Computed values

At the PBE level, HfWSi4 (C2/m) shows an average of the 10 shortest interatomic distances from the Hf site of 2.769 angstrom.
At the PBE level, HfNbVSi<sub>6</sub> (P2) shows an average of the 10 shortest interatomic distances from the Hf site of 2.728 angstrom.
At the PBE level, W<sub>4</sub>Hf<sub>3</sub>Si<sub>5</sub> (Cm) shows an average of the 10 shortest interatomic distances from the Hf site of 2.956 angstrom.